Calculated properties

DFT (LDA) run on HfZrC2 [P4/mmm] (remark: doubtful: it includes the strain energy of another functional's geometry) finished: mixing enthalpy with respect to Fm-3m ZrC and Fm-3m HfC = 6.231 meV per atom
r²SCAN+rVV10 run on HfZr3C4 [Pm-3m] (remark: doubtful: it includes the strain energy of another functional's geometry) finished: mixing enthalpy with respect to Fm-3m ZrC and Fm-3m HfC = 4.442 meV per atom